| compound | symmetry | functional | result |
|---|---|---|---|
| trigonal BaTiIrO6 | P312 | r2SCAN meta-GGA | Ba RMS displacement per axis at 298 K 0.102 Å; Ti RMS displacement per axis at 298 K 0.095 Å; Ir RMS displacement per axis at 298 K 0.077 Å; O RMS displacement per axis at 298 K 0.101 Å |
| monoclinic CuCdAlTe3 | Cm | r2SCAN+rVV10 | Cu RMS displacement per axis at 298 K 0.137 Å; Cd RMS displacement per axis at 298 K 0.139 Å; Al RMS displacement per axis at 298 K 0.112 Å; Te RMS displacement per axis at 298 K 0.111 Å |